DFT results

crystal; symmetry; method; volume [Å³ per atom]
monoclinic Al₂Ru₈TaZr₅; P2/m, no. 10; r2SCAN; 16.2
orthorhombic Al₂Ru; Fddd, no. 70; PBEsol; 13.7
tetragonal ZnAgAu₂; P4/mmm, no. 123; PET-OMat-S (machine-learned potential); 17.0
monoclinic Sn₄Ni₂Co; C2/m, no. 12; PET-OMat-S (machine-learned potential); 18.1
monoclinic AgCuY₂Se₄; Pm, no. 6; r2SCAN; 24.6
monoclinic TaSe₂H; Cm, no. 8; r2SCAN+D3(BJ); 16.8
monoclinic LaCO; C2/m, no. 12; PET-OMAD-S (machine-learned potential); 17.0
orthorhombic GaPdY; Pnma, no. 62; PET-MAD-S 1.6 (machine-learned potential); 19.6
CrPd3; Pm-3m; r2SCAN; 14.7
ZrTi5Co4Si6; Amm2; r2SCAN; 13.8
orthorhombic Al₂La₂Ge; Cmcm, no. 63; PET-OMat-S (machine-learned potential); 25.8
monoclinic Sn₃Ta₂S₇Se₃; Cm, no. 8; r2SCAN+D3(BJ); 23.8